Simulation summary

Compound & Case & Theory & Remark & Average initial-state O 1s core-level binding energy shift relative to the same atoms in the defect-free structure [eV] \\
\hline
low-density a-InGaZnO$_4$ (ρ = 4.75 g/cm³) & 11 non-hydroxyl O atoms (those within 4 Å of the defect) at interstitial H (charge +1; as a hydroxyl; nearest metals In at 2.5 Å, In at 2.6 Å, In at 2.7 Å, Zn at 2.9 Å and Ga at 3.2 Å) & DFT-r2SCAN & not checked against measurements; a learned potential made the glass; without the cell's charged background, about 0.2 eV higher per unit of positive charge & 0.18 \\